DFT results

r²SCAN gives a (210)-oriented surface of TiO₂(H) a surface energy of 0.53 J m-2. Measurements on TiO2 (rutile, P42/mnm) find a mean surface energy of 2.2 J/m² (surface enthalpy).
r2SCAN+rVV10 gives monoclinic K₂Ag₂SnSe₄ (P2/c) a total magnetic moment per atom of 0.00 Bohr magnetons per atom.
r²SCAN predicts that CaB2C6 (Fmm2) has a calculated band gap Eg of 0.89 eV.
HSE gives orthorhombic Ag₃PSe₄ (Pmn2₁) a calculated Eg (direct) of 1.58 eV.